First-principles data

1. RuCuGa2 (space group Cmme): DFT-r2SCAN theoretical density 9.43 g/cm³, E_hull (compound itself excluded from the hull) 45 meV/atom, E_coh per atom 4.25 eV per atom, total density of states (TDOS) at EF 0.31 per eV per atom
2. Pt3Bi4Te2 (space group P21): r2SCAN+rVV10 theoretical density 12.33 g/cm³, E_hull (compound itself excluded from the hull) 3 meV/atom, E_coh per atom 4.06 eV per atom, total density of states (TDOS) at EF 0.45 per eV per atom
3. Er3CuGa3 (space group C2/m): DFT-r2SCAN theoretical density 8.79 g/cm³, E_hull (compound itself excluded from the hull) 15 meV/atom, total density of states (TDOS) at EF 0.45 per eV per atom
4. Cu3NbO4 (space group I-42m): DFT-r2SCAN theoretical density 5.84 g/cm³, E_hull (compound itself excluded from the hull) 206 meV/atom, E_coh per atom 5.03 eV per atom, total density of states (TDOS) at EF 0.04 per eV per atom
5. TiMn6Ge6 (space group P6/mmm): DFT-r2SCAN theoretical density 7.47 g/cm³, E_hull (compound itself excluded from the hull) 31 meV/atom, E_coh per atom 3.86 eV per atom, total density of states (TDOS) at EF 0.30 per eV per atom
6. In2Sn5Bi2 (space group C2/m): r2SCAN+rVV10 theoretical density 8.18 g/cm³, E_hull (compound itself excluded from the hull) 162 meV/atom, E_coh per atom 2.94 eV per atom, total density of states (TDOS) at EF 0.46 per eV per atom
7. CuP (space group F-43m): DFT-r2SCAN theoretical density 4.58 g/cm³, E_coh per atom 3.38 eV per atom, total density of states (TDOS) at EF 0.616 per eV per atom
8. SbSiTe3 (space group R-3): DFT-r2SCAN theoretical density 5.18 g/cm³, E_hull (compound itself excluded from the hull) -19 meV/atom, E_coh per atom 2.95 eV per atom
9. CuAl7Ti8N16 (space group P-1): DFT-r2SCAN theoretical density 4.94 g/cm³, E_hull (compound itself excluded from the hull) 243 meV/atom, E_coh per atom 5.94 eV per atom, total density of states (TDOS) at EF 0.23 per eV per atom
10. Ti4PdCu (space group Cmmm): DFT-r2SCAN theoretical density 6.39 g/cm³, E_hull (compound itself excluded from the hull) 10 meV/atom, E_coh per atom 4.73 eV per atom, total density of states (TDOS) at EF 0.60 per eV per atom
11. C40 titanium disilicide (space group P6222): DFT-r2SCAN theoretical density 4.12 g/cm³, E_hull (compound itself excluded from the hull) 39 meV/atom, E_coh per atom 5.17 eV per atom, total density of states (TDOS) at EF 0.39 per eV per atom [expt.: TiSi2 (orthorhombic, Fddd): density 3.9 g/cm³]
12. In7AlAs8 (space group F-43m): r2SCAN+rVV10 theoretical density 5.42 g/cm³, E_hull (compound itself excluded from the hull) 8 meV/atom, E_coh per atom 3.30 eV per atom
13. Ca2Fe2Ge2N (space group C2/m): DFT-r2SCAN theoretical density 4.91 g/cm³, E_hull (compound itself excluded from the hull) -3 meV/atom, E_coh per atom 4.31 eV per atom, total density of states (TDOS) at EF 0.37 per eV per atom
14. Bi(NS2)8(AsF6)7F6 (space group C2/m): rev-vdW-DF2 theoretical density 2.92 g/cm³, E_hull (compound itself excluded from the hull) 105 meV/atom
15. Hf3Zn3N (space group Fd-3m): DFT-PBEsol theoretical density 11.85 g/cm³, E_hull (compound itself excluded from the hull) -47 meV/atom, total density of states (TDOS) at EF 0.55 per eV per atom
16. Sc2Ir5ZnB2 (space group P4/mbm), non-spin-polarized: DFT-r2SCAN theoretical density 14.24 g/cm³, E_coh per atom 6.60 eV per atom, total density of states (TDOS) at EF 0.305 per eV per atom
17. Cu8Ga7OsO16 (space group P1): r2SCANh theoretical density 6.44 g/cm³, E_hull (compound itself excluded from the hull) 228 meV/atom
18. Th5Si4 (space group P41212): DFT-r2SCAN theoretical density 9.07 g/cm³, E_hull (compound itself excluded from the hull) 24 meV/atom, E_coh per atom 6.05 eV per atom, total density of states (TDOS) at EF 0.70 per eV per atom
19. Ca4DyO(BO3)3 (space group Cm): r2SCAN+rVV10 theoretical density 3.89 g/cm³, E_hull (compound itself excluded from the hull) 6 meV/atom
20. cristobalite-type boron phosphate: DFT-r2SCAN theoretical density 2.79 g/cm³, E_hull (compound itself excluded from the hull) -185 meV/atom, E_coh per atom 5.97 eV per atom [expt.: density 2.804 g/cm³ (tetragonal, X-ray density, grown by chemical transport)]
21. SiSe2 (silicon diselenide) (space group P-3m1): rev-vdW-DF2 theoretical density 4.75 g/cm³, E_hull (compound itself excluded from the hull) 67 meV/atom [expt.: SiSe2 (phase not stated): density 3.665 g/cm³]
22. Sr7CuW16O48 (space group P1): r2SCAN+U theoretical density 7.06 g/cm³, E_hull (compound itself excluded from the hull) 106 meV/atom
23. HfTa63N64 (space group Fm-3m): DFT-r2SCAN theoretical density 15.06 g/cm³, E_hull (compound itself excluded from the hull) 367 meV/atom, E_coh per atom 7.36 eV per atom, total density of states (TDOS) at EF 0.30 per eV per atom
24. BiAlTeO6 (space group P-31c): r2SCAN+rVV10 theoretical density 6.87 g/cm³, E_hull (compound itself excluded from the hull) 2 meV/atom, E_coh per atom 4.78 eV per atom